First-principles data

## Ag2MnInO4 [C2/m]
PBEsol results
mean distance from the Mn site to its 6 nearest neighbours: 2.040 Å